{"formula": "Nb2Fe3Co", "sg": "R-3m", "case": "Ni substituting for Fe, 1 in 12", "xc": "PBEsol+DMFT", "largest local d moment surviving at long times in the paramagnet [μB]": 0.674, "maximum equal-time d-shell moment [μB]": 1.914}
{"formula": "AuCMnY2", "sg": "P4/mmm", "case": "oxygen-for-carbon substitution (O_{C}), 1/6 substitution", "xc": "PBEsol+DMFT", "largest local d moment surviving at long times in the paramagnet [μB]": 3.166, "maximum equal-time d-shell moment [μB]": 3.405}
{"formula": "Cd4MnS4Se", "sg": "I-4", "case": "(100) surface, 9.2 Å film", "xc": "PBEsol+DMFT", "largest local d moment surviving at long times in the paramagnet [μB]": 4.751, "maximum equal-time d-shell moment [μB]": 4.777}
{"formula": "FeNi6Pt2", "sg": "C2/m", "case": "(001) slab, 14.4 Å thin film", "xc": "PBEsol+DMFT", "largest local d moment surviving at long times in the paramagnet [μB]": 2.666, "maximum equal-time d-shell moment [μB]": 2.852}
{"formula": "CoF6Li2Mg", "sg": "R3", "xc": "PBEsol+DMFT", "largest local d moment surviving at long times in the paramagnet [μB]": 2.929, "maximum equal-time d-shell moment [μB]": 2.941}
{"formula": "Ba2FeO6Ti", "sg": "Fm-3m", "case": "neutral vacancy on the iron sublattice (V_{Fe}), periodic cell with 40 atoms", "xc": "PBEsol+DMFT", "largest local d moment surviving at long times in the paramagnet [μB]": 2.969, "maximum equal-time d-shell moment [μB]": 3.221}
{"formula": "Co2Fe9Mn", "sg": "P4/mmm", "xc": "PBEsol+DMFT", "largest local d moment surviving at long times in the paramagnet [μB]": 1.972, "maximum equal-time d-shell moment [μB]": 2.593}
{"formula": "C4Mg7Pd", "sg": "Amm2", "case": "intermediate pair", "xc": "PBEsol+DMFT", "largest local d moment surviving at long times in the paramagnet [μB]": 0.021, "maximum equal-time d-shell moment [μB]": 0.622}
{"formula": "Co4Pt3", "sg": "I4/mmm", "case": "(101) surface, 7.9 Å film", "xc": "PBEsol+DMFT", "largest local d moment surviving at long times in the paramagnet [μB]": 1.682, "maximum equal-time d-shell moment [μB]": 1.929, "quasiparticle mass renormalisation": 3.413}
{"formula": "Cd4FeOSe4", "sg": "I-4", "case": "(100) slab, 13.6 Å thin film", "xc": "PBEsol+DMFT", "largest local d moment surviving at long times in the paramagnet [μB]": 3.408, "maximum equal-time d-shell moment [μB]": 3.468}
{"formula": "F4NaV", "sg": "P21/c", "xc": "PBEsol+DMFT", "largest local d moment surviving at long times in the paramagnet [μB]": 1.965, "maximum equal-time d-shell moment [μB]": 2.083}
{"formula": "C8Hf7Ti", "sg": "C2/m", "xc": "PBEsol+DMFT", "largest local d moment surviving at long times in the paramagnet [μB]": 0.018, "maximum equal-time d-shell moment [μB]": 1.468}
{"formula": "wolframite-type MgO4W", "sg": "P2/c", "case": "cobalt-for-tungsten substitution (Co_{W}), with 25% cobalt", "xc": "PBEsol+DMFT", "largest local d moment surviving at long times in the paramagnet [μB]": 0.432, "maximum equal-time d-shell moment [μB]": 1.473}
{"formula": "Nb3Sn2V4", "sg": "P-3m1", "xc": "PBEsol+DMFT", "largest local d moment surviving at long times in the paramagnet [μB]": 0.545, "maximum equal-time d-shell moment [μB]": 2.028}
{"formula": "MgRu2Sn2", "sg": "P4/mbm", "case": "(100) slab, 3.7 Å thin film", "xc": "PBEsol+DMFT", "largest local d moment surviving at long times in the paramagnet [μB]": 0.376, "maximum equal-time d-shell moment [μB]": 1.567, "quasiparticle mass renormalisation": 1.356}
{"formula": "Nb5Si3", "sg": "Fmmm", "xc": "PBEsol+DMFT", "largest local d moment surviving at long times in the paramagnet [μB]": 0.085, "maximum equal-time d-shell moment [μB]": 1.722}